DFT-r2SCAN run on dolomite CaMg(CO3)2 (R-3) finished: band gap at 300 K in r2SCAN = 4.52 eV